Computed values

As measured, W (Im-3m) has a shear modulus of 148 GPa (polycrystal, 293 K), a Young's modulus of 400 GPa (bcc), a C11 of 501 GPa (bcc, single crystal, 298 K), a C12 of 198 GPa (bcc) and a C44 of 151.4 GPa (bcc, single crystal, 298 K).
Q: What does HSE06 give for cubic tungsten in Im-3m?
A: The average DOS within approximately ±0.4 eV of the Fermi level is 0.351 states/eV per atom, the isotropic shear modulus μ (Hill approximation) is 151.8 GPa, the modulus of elasticity (Hill average) is 394.6 GPa, the elastic stiffness c11 is 535.6 GPa, the elastic stiffness c12 is 224.1 GPa and the elastic stiffness c44 is 149.2 GPa.

Q: What does HSE12s give for a (110) thin film of IrRh4 (about 8 Å thick ({210} on the underlying cubic axes))?
A: The average DOS within approximately ±0.2 eV of the Fermi level is 1.104 states/eV per atom.